Simulation summary

Compound; Method; Result
ligand redistribution WOF4(g) + SiH(CH3)3(g) → WH(O)F3(g) + SiF(CH3)3(g); ωB97X-D3(BJ); "W–H internuclear separation for the new bond in the first-listed product 1.71 Å; Mayer bond index for the W-H bond formed in the first product 0.94; Hirshfeld charge of W in the first product 0.90 e; newly formed Si–F bond distance in product 2 1.62 Å; Mayer bond order of the new Si-F bond in the second product 1.07; Hirshfeld charge at the Si center of the second product 0.45 e"
the gas-phase ligand exchange WHBr4 + SiH4 → WH2Br3 + SiH3Br; ωB97X-D3(BJ); "W–H internuclear separation for the new bond in the first-listed product 1.66 Å; Mayer bond index for the W-H bond formed in the first product 0.92; Hirshfeld charge of W in the first product 0.35 e; newly formed Si–Br bond distance in product 2 2.21 Å; Mayer bond order of the new Si-Br bond in the second product 1.13; Hirshfeld charge at the Si center of the second product 0.31 e"